First-principles data

compound; space group; method; result
Cs2ScPaTe4; P2/m; r2SCAN+rVV10; D(E_F) with spin-orbit interaction 0.40 per eV per atom
BiGd3O4I4; Amm2; r2SCAN+rVV10; "d_NN(Gd–O) 2.27 Å; d_NN(Bi–O) 2.30 Å; d_NN(Gd–I) 3.33 Å"
Bi2O2Se; I4/mmm; r2SCAN shifted to the HSE06 gap with spin–orbit coupling; "n(E ⊥ c) at 589 nm 4.55; index of refraction for c-polarized light (589 nm) 3.77"
K3Ca3IO8; R-3m; DFT (r2SCAN); formation energy from the elements -2.01 eV per atom
Ag3MgCa2; P-3m1; DFT (r2SCAN); "d_NN(Mg–Ag) 2.92 Å; d_NN(Ca–Ag) 3.00 Å"
U2KSe6; Immm; r2SCAN+rVV10; "N_6d(E_F) of U in states/(eV·U atom) 0.013; N_5f(E_F) of U in states/(eV·U atom) 0.20; N_4p(E_F) of Se in states/(eV·Se atom) 0.095"
RuAgF5; C2/c; DFT (r2SCAN); "44 component of the elastic stiffness tensor in Voigt notation 13.5 GPa; 55 component of the elastic stiffness tensor in Voigt notation 25.5 GPa; 66 component of the elastic stiffness tensor in Voigt notation 6.5 GPa; 15 component of the elastic stiffness tensor in Voigt notation 5.1 GPa; 25 component of the elastic stiffness tensor in Voigt notation -4.4 GPa; 35 component of the elastic stiffness tensor in Voigt notation 7.7 GPa"
BaInNbO5; C2/c; DFT (r2SCAN); "Nb 4d orbital occupancy per atom 2.5; occupied Nb 4d band centre relative to the VBM -3.32 eV; O 2p orbital occupancy per atom 5.0; occupied O 2p band centre relative to the VBM -1.87 eV"
IrMoTiZr; F-43m; DFT (r2SCAN); D(E_F) with spin-orbit interaction 0.89 per eV per atom
K6InO4; P63mc; DFT (r2SCAN); "ratio of absorption cross-section to particle volume for a small sphere suspended in water at wavelengths of 400 to 700 nm 2.8 μm²/μm³; ratio of absorption cross-section to particle volume for a small sphere suspended in water at wavelengths of 700 to 1350 nm 18 μm²/μm³"
AlBr3·6H2O; R-3c; r2SCAN+rVV10; "DOS effective mass m_d* of the conduction band 0.40 m_0; effective density of states at the conduction band edge at 300 K 6.2e+18 cm^-3; energy separation between the two lowest conduction bands 2.03 eV; effective mass of a hole (m*_h) 2.7 m_0; density of states effective mass of holes 2.5 m_0; valence-band effective DOS at 300 K 1e+20 cm^-3"
AlNbZrC; P63mc; DFT (r2SCAN); mean imaginary dielectric constant ε₂ due to interband transitions at wavelengths of 800 to 2500 nm 25
Li10Mg4O9; P42/nmc; DFT (r2SCAN); electron effective mass m* 0.59 m_0
CH4CsN3; Pnma; r2SCAN+rVV10; bulk modulus (K) 28.2 GPa
NaRuOBr4; C2/m; r2SCAN+rVV10; formation energy from the elements -0.85 eV per atom
Rh5Hf6Mg; Immm; DFT (r2SCAN); theoretical E_g (with SOC) 0.00 eV
CrThSe3; Pnma; DFT (r2SCAN); "electric field gradient (EFG) V_zz at chromium nuclei -2.01 ×10²¹ V/m²; quadrupole asymmetry parameter for chromium 0.49; Cr quadrupolar coupling magnitude 7.29 MHz; highest zero-field quadrupole resonance frequency of the Cr nuclei 3.79 MHz; electric field gradient (EFG) V_zz at thorium nuclei -20.8 ×10²¹ V/m²; quadrupole asymmetry parameter for thorium 0.40"
Zn2Pd3Ti; P4/mmm; DFT (r2SCAN); "ratio of absorption cross-section to particle volume for a small sphere suspended in water at wavelengths of 400 to 700 nm 16 μm²/μm³; ratio of absorption cross-section to particle volume for a small sphere suspended in water at wavelengths of 700 to 1350 nm 4.8 μm²/μm³"
Ga7Ni4Ca3; C2/m; DFT (r2SCAN); "450 nm reflectance 56 %; 550 nm reflectance 61 %; 633 nm reflectance 63 %; 650 nm reflectance 63 %"
Li3Ba2TaN4; C2/c; DFT (r2SCAN); "hydrostatic pressure coefficient of the energy gap 33.3 meV/GPa; theoretical dE_g/d ln V -2.28 eV; theoretical V(∂E_g^dir/∂V) -2.82 eV; bulk modulus (K) 68.3 GPa"
In2CoSe4; I-4; hybrid DFT (HSE06); theoretical lowest direct bandgap 2.18 eV
SnPdSr; P-62m; DFT (r2SCAN); D(E_F) with spin-orbit interaction 0.45 per eV per atom
Ga2Bi5O12; C2/m; DFT (r2SCAN); "average QTAIM atomic volume of Bi 16.3 Å3; average QTAIM atomic volume of Ga 7.1 Å3; average QTAIM atomic volume of O 13.4 Å3"
ordered YAu2In0.5Al1.5; P-4m2; DFT (r2SCAN); "plasma frequency ω_p 5.56 eV; v_F,rms 7.46 ×10⁵ m/s; ρλ 12.4 ×10⁻¹⁶ Ω m²; ħω_p,min 5.10 eV; ħω_p (max) 5.78 eV; product of bulk resistivity and mean free path (ρ_0λ) along the optimal axis 11.4 ×10⁻¹⁶ Ω m²"
PdCs2H4; P42/mnm; r2SCAN+rVV10; "G-modulus 4.9 GPa; Young modulus 13.1 GPa; Poisson coefficient 0.34; density ρ 3.80 g/cm^3; bulk modulus (K) 13.7 GPa; universal anisotropy index (5G_V/G_R + K_V/K_R − 6) 0.35"
ZnGdGe; P63/mmc; DFT (r2SCAN); "Ge quadrupolar coupling magnitude 14.3 MHz; highest zero-field quadrupole resonance frequency of the Ge nuclei 2.38 MHz"
cubic NiRbF3; Pm-3m; r2SCAN+U; ⟨μ_spin(Ni)⟩ including induced moments 2 μB
LaMg2N2; P-3m1; DFT (r2SCAN); DOS(E_F) 0.26 per eV per atom
RuPr2NaO6; P21/c; DFT (r2SCAN); "G-modulus 59.7 GPa; Young modulus 154 GPa; Poisson coefficient 0.29; density ρ 6.36 g/cm^3; bulk modulus (K) 123 GPa; universal anisotropy index (5G_V/G_R + K_V/K_R − 6) 0.25"
Mg2Au2Zn; Immm; DFT (r2SCAN); worst-axis ρ_0λ 12.9 ×10⁻¹⁶ Ω m²
C12H12N2O2; P21/c; r2SCAN+rVV10; bulk modulus K 15 GPa
CoMg6CuO8; P4/mmm; r2SCAN+U; "electric field gradient (EFG) V_zz at copper nuclei 3.92 ×10²¹ V/m²; quadrupole asymmetry parameter for copper 0.02; Cu quadrupolar coupling magnitude 20.9 MHz; highest zero-field quadrupole resonance frequency of the Cu nuclei 10.4 MHz; electric field gradient (EFG) V_zz at cobalt nuclei 10.4 ×10²¹ V/m²; quadrupole asymmetry parameter for cobalt 0.08"